Calculated properties

With r²SCAN+rVV10, we obtain for perovskite SrZrO3 with 2 N substituting for O and 1 O vacancy per 8 formula units (stress-free P1 cell, most stable ordering found, pseudocubic frame with a ≤ b ≤ c) (remark: this method missed its lab check; the cell is polar, so this may be a frozen ferroelectric's response) a soft-mode frequency along the a axis of 229 1/cm, a soft-mode frequency along the b axis of 101 1/cm, a soft-mode frequency ω_s in the c direction of 42 1/cm, a proportion of the ionic dielectric response along a arising from the soft phonon of 0.12, a soft-mode fraction of the ionic dielectric tensor component ε_ion,bb of 0.12 and a soft-mode share of the c-axis lattice permittivity of 0.10.
Calculations on perovskite BaTiO3 with 2 Na for Ba and 2 Ta for Ti in 8 formula units (one quasi-random cell, stress-free, space group Cm, pseudocubic axes a ≤ b ≤ c) with LDA (remark: the same calculation in r2SCAN+rVV10 missed its lab check; the cell is polar, so this may be a frozen ferroelectric's response) yield a soft-mode frequency along the a axis of 79 1/cm, a soft-mode frequency along the b axis of 79 1/cm, a soft-mode frequency ω_s in the c direction of 83 1/cm, a proportion of the ionic dielectric response along a arising from the soft phonon of 0.20, a soft-mode fraction of the ionic dielectric tensor component ε_ion,bb of 0.20 and a soft-mode share of the c-axis lattice permittivity of 0.20.
Calculations on rutile-phase TiO2 containing 3 Ta and 1 Li in place of Ti atoms per 16 formula units (minimum-energy configuration among those examined, no residual stress, sp. gr. Cm, rutile parent-cell axes (a ≤ b)) with PBEsol (remark: the same calculation in r2SCAN+rVV10 missed its lab check; the rutile cell can't hold a distortion that may lower it; functionals disagree on how polar it is; the cell is polar, so this may be a frozen ferroelectric's response; undoped rutile TiO2 comes out much too soft) yield a soft-mode frequency along the a axis of 43 1/cm, a soft-mode frequency along the b axis of 43 1/cm, a soft-mode frequency ω_s in the c direction of 73 1/cm, a proportion of the ionic dielectric response along a arising from the soft phonon of 0.33, a soft-mode fraction of the ionic dielectric tensor component ε_ion,bb of 0.33 and a soft-mode share of the c-axis lattice permittivity of 0.16.
With PBEsol, we obtain for an anatase cell of 16 TiO2 units in which tungsten replaces 1 of the titanium atoms and nitrogen replaces 2 of the oxygen atoms (lowest-energy configuration found, zero stress, space group Pm, axes of the ideal anatase cell with a ≤ b) (remark: the same calculation in r2SCAN+rVV10 missed its lab check) a soft-mode frequency along the a axis of 233 1/cm, a soft-mode frequency along the b axis of 208 1/cm, a soft-mode frequency ω_s in the c direction of 299 1/cm, a proportion of the ionic dielectric response along a arising from the soft phonon of 0.66, a soft-mode fraction of the ionic dielectric tensor component ε_ion,bb of 0.17 and a soft-mode share of the c-axis lattice permittivity of 0.14.
Calculations on anatase TiO2:La,Li (1 La replacing Ti, 1 interstitial Li, 16-formula-unit cell) (minimum-energy configuration among those examined, symmetry P1, at zero applied stress, ideal anatase axes ordered a ≤ b) with PBEsol (remark: the same calculation in r2SCAN+rVV10 missed its lab check; the cell is polar, so this may be a frozen ferroelectric's response) yield a soft-mode frequency along the a axis of 231 1/cm, a soft-mode frequency along the b axis of 224 1/cm, a soft-mode frequency ω_s in the c direction of 297 1/cm, a proportion of the ionic dielectric response along a arising from the soft phonon of 0.37, a soft-mode fraction of the ionic dielectric tensor component ε_ion,bb of 0.43 and a soft-mode share of the c-axis lattice permittivity of 0.19.
Calculations on a rutile TiO2/ZrO2 (101) superlattice (m = 2 and n = 2 cation layers, stress σ = 0, SG P21/c, parent rutile basis) with LDA (remark: the same calculation in r2SCAN+rVV10 missed its lab check; undoped rutile TiO2 comes out much too soft) yield a soft-mode frequency along the a axis of 186 1/cm, a soft-mode frequency along the b axis of 82 1/cm, a soft-mode frequency ω_s in the c direction of 88 1/cm, a proportion of the ionic dielectric response along a arising from the soft phonon of 0.82, a soft-mode fraction of the ionic dielectric tensor component ε_ion,bb of 0.30 and a soft-mode share of the c-axis lattice permittivity of 0.16.